At the r2SCAN level, Cd substituting for Ga at a prismatic stacking fault (PSF) on (11-20) in hexagonal GaN (space group P6_3mc, No. 186) (displacement vector 1/2[1-101], charge state -1) shows a Bader charge on Cd at the site closest to the fault plane of 1.00 e, a d_min(Cd–X) at the site nearest the fault plane, X = any neighboring atom of 2.121 Å, a Bader charge of Cd far from the fault of 1.01 e and a nearest-neighbor distance of Cd far from the fault of 2.182 Å.